First-principles data

| formula | symmetry | system | functional | result | lab value |
|---|---|---|---|---|---|
| Nb<sub>8</sub>Pt | - | film, in (110) orientation,, ~14 Å thick | DFT (PBEsol) | a 3.324 Å; unit cell dimension b 13.65 Å; average nearest-neighbor distance ⟨d<sub>NN</sub>⟩ 2.766 Å; thickness excluding van der Waals radii 11.27 Å | - |
| tetragonal BeCu<sub>2</sub>SnTe<sub>4</sub> | I-4 | - | DFT (r2SCAN) | a 6.027 Å; c-axis length 11.92 Å | - |
| monoclinic Sr<sub>2</sub>VPO<sub>7</sub> | Cm | La<sub>Sr</sub> defect, on 1 of 6 sublattice sites | DFT (r2SCAN) | a 7.413 Å; unit cell dimension b 9.635 Å; c-axis length 4.875 Å; average bond length at the dopant site (6 nearest neighbors) 2.426 Å; ΔV/V (per-atom volumes) -0.229 % | - |
| rhombohedral Ca<sub>2</sub>Pd<sub>3</sub>Zn | R-3m | Y<sub>Ca</sub> defect, on 1 of 8 sublattice sites | DFT (r2SCAN) | a 5.598 Å; c-axis length 12.36 Å; average bond length at the dopant site (16 nearest neighbors) 3.201 Å; ΔV/V (per-atom volumes) 0.037 % | - |
| hexagonal Ti<sub>2</sub>Co<sub>3</sub>Ge | P6<sub>3</sub>/mmc | - | DFT (r2SCAN) | a 4.819 Å; c-axis length 7.433 Å; mass density 7.668 g/cc; average nearest-neighbor distance ⟨d<sub>NN</sub>⟩ 2.445 Å; minimum interatomic distance 2.319 Å | a = 4.867, c = 7.59 Å (MgZn2 type, x-ray diffraction) |
| tetragonal MgZn<sub>2</sub>O<sub>3</sub> | I4/mmm | Hg<sub>Zn</sub> defect, on 1 of 10 sublattice sites | DFT (r2SCAN) | a 3.043 Å; c-axis length 12.88 Å; average bond length at the dopant site (6 nearest neighbors) 2.310 Å; ΔV/V (per-atom volumes) 3.656 % | - |
| monoclinic ZrTiO<sub>4</sub> | P2/c | Y<sub>Zr</sub> defect, on 1 of 4 sublattice sites | DFT (r2SCAN) | a 4.933 Å; unit cell dimension b 5.215 Å; c-axis length 5.118 Å; average bond length at the dopant site (8 nearest neighbors) 2.334 Å; ΔV/V (per-atom volumes) 2.453 % | - |
| rhombohedral In<sub>3</sub>Ga<sub>4</sub>P<sub>4</sub>As<sub>3</sub> | R3m | - | DFT (r2SCAN) | a 4.054 Å; c-axis length 69.89 Å | - |
| monoclinic GaAl<sub>4</sub>NAs<sub>4</sub> | Cm | Te<sub>As</sub> defect (site 1 of 4), on 1 of 20 sublattice sites | DFT (r2SCAN) | a 12.76 Å; unit cell dimension b 3.845 Å; c-axis length 9.422 Å; average bond length at the dopant site (4 nearest neighbors) 2.668 Å; ΔV/V (per-atom volumes) 1.091 % | - |
| orthorhombic FeCoSi | Pnma | Ir<sub>Co</sub> defect, 12.5% Ir doping | DFT (PBEsol) | a 4.835 Å; unit cell dimension b 3.730 Å; c-axis length 7.089 Å; average bond length at the dopant site (13 nearest neighbors) 2.572 Å; ΔV/V (per-atom volumes) 1.696 % | - |
| hexagonal Zr<sub>6</sub>IrSe<sub>2</sub> | P-62m | - | DFT (r2SCAN) | a 7.561 Å; c-axis length 3.644 Å; mass density 8.259 g/cc; average nearest-neighbor distance ⟨d<sub>NN</sub>⟩ 2.788 Å; mean bond length at the Se site for 9-fold coordination 2.897 Å | - |
| rhombohedral In<sub>3</sub>Se<sub>4</sub> | R-3m | - | r2SCAN+D3(BJ) | a 4.001 Å; c-axis length 38.13 Å | a = 3.964, c = 39.59 Å (layered rhombohedral) |
| Ba2MgZn3Si4 | P-4m2 | Pb substituting for Si (site 1 of 3), 5% Pb | DFT (r2SCAN) | a 4.466 Å; c-axis length 10.85 Å; average bond length at the dopant site (4 nearest neighbors) 2.807 Å; ΔV/V (per-atom volumes) 1.309 % | - |
| hexagonal Ru<sub>7</sub>Rh | P-6m2 | Mn<sub>Ru</sub> defect (site 4 of 4), 3.57% Mn doping | DFT (r2SCAN) | a 2.706 Å; c-axis length 17.13 Å; average bond length at the dopant site (12 nearest neighbors) 2.683 Å; ΔV/V (per-atom volumes) -0.026 % | - |
| monoclinic YCuAl<sub>2</sub> | C2/m | La<sub>Y</sub> defect (20-fold site), on 1 of 9 sublattice sites | DFT (r2SCAN) | a 9.463 Å; unit cell dimension b 5.464 Å; c-axis length 8.968 Å; average bond length at the dopant site (20 nearest neighbors) 3.374 Å; ΔV/V (per-atom volumes) 1.037 % | - |
| hexagonal CaPd<sub>3</sub>Au<sub>2</sub> | P6/mmm | Sr<sub>Ca</sub> defect, on 1 of 6 sublattice sites | DFT (r2SCAN) | a 5.416 Å; c-axis length 4.503 Å; average bond length at the dopant site (18 nearest neighbors) 3.409 Å; ΔV/V (per-atom volumes) 0.628 % | - |